First-principles data

We ran PBEsol on Cu3Au-type Ni3Mn and found that its volumetric mass density is 8.906 g/cm3, its mean nearest-neighbour distance is 2.479 Å, its unit-cell parameter a is 3.505 Å and its avg. NN distance at the Ni site (12 neighbors) is 2.479 Å. In the lab, it shows a = 3.59 Å (L1_2).

We ran PBE0 on zinc-blende HgSe (-1.2% (111) biaxial strain) and found that its calculated electronic band gap is 0.00 eV. Experiment gives unstrained HgSe (F-43m) a band gap of 0.0 eV (zero-gap material).

When orthorhombic Ge2SiC in Pmm2, #25 is calculated with r2SCAN, the DOS within ~0.2 eV of EF is 0.208 states/eV per atom and the mean Fermi velocity ⟨vF⟩ is 9.471 10⁵ m/s.

When trigonal CuInO2 (copper indium oxide) in P3m1, #156 (-1.5% (0001) biaxial strain) is calculated with PBE, the unit-cell parameter a is 3.424 Å, the c is 5.590 Å, the volumetric mass density is 6.154 g/cm3, the mean nearest-neighbour distance is 2.072 Å, the shortest Cu nearest-neighbour distance is 2.011 Å and the first-shell Cu bond distance (max.) is 2.280 Å.

We ran SevenNet-l3i5 (machine-learned potential) on orthorhombic SnSiO4 in Cmmm, #65 (+0.5% (010) biaxial strain) and found that its mean atomic volume is 10.2 Å^3/atom.

We ran PBEsol on Sr2TiSnO6 in I4/m (-1.6% uniaxial strain along [100]) and found that its minimum optical phonon frequency ω_min at the Γ point (imaginary modes negative) is -34.42 1/cm.

We ran WC on MnCoS in F-43m (at 6 GPa) and found that its magnetization M is 1.33 μB per atom.

We ran GLLB-SC on orthorhombic SnF2Br2 in Cmmm, #65 (+1.2% (010) biaxial strain) (remark: doubtful) and found that its hole conductivity effective mass (directional harmonic mean) is 3.775 m_e.

We ran PET-OMAD-S (machine-learned potential) on In2GaP2As in P3m1 (+3% biaxial strain in the (10-10) plane, other dimensions held) and found that its total energy per atom referenced to zero strain is 19.58 meV atom⁻¹ and its average in-plane stress (σxx + σyy)/2 (tensile > 0) is 3.989 GPa.

We ran PBE+D3(BJ) on Zr2Pd3AlCl2 in I-4m2 (at 2 GPa) and found that its volume change is -3.366 %.

When a 2D sheet of FeBr2 (iron bromide) (fixed FeCl2 cell) is calculated with LDA, the electron work function is 5.28 eV.

We ran WC on alpha-CsSnBr3 (uniaxial [110] strain of +2%) and found that its hole conductivity effective mass (directional harmonic mean) is 0.064 m_e.